Computed values

| Compound | Case | Method | Remark | Ge 3d5/2 core-level binding energy (CLBE, from the surface's pre-adsorption vacuum level, aligned to one measured peak) [eV] | Ge 3d5/2 CLS relative to the substrate component [eV] | Ge 3d5/2 initial-state shift vs. the substrate line [eV] | Ge 3d5/2 core-level shift from the substrate line (final-state part only) [eV] |
|---|---|---|---|---|---|---|---|
| bare Si0.5Ge0.5(100), with buckled dimers (p(2×2)) | surface Ge atom (bonded to 3 Si, and to C of the adsorbate; 0.5 Å below the adsorbate-free surface's top heavy atom) beside intact adsorbed RuCp2, coverage 0.82 per nm² | r2SCAN ΔSCF on r2SCAN+rVV10 geometries | its lab check passed, but had no case like this; one random arrangement of the alloy; partly dissociated, with a bond stretched by over 18%; a 3p hole stands in for the 3d one | 33.89 | -0.02 | -0.11 | 0.09 |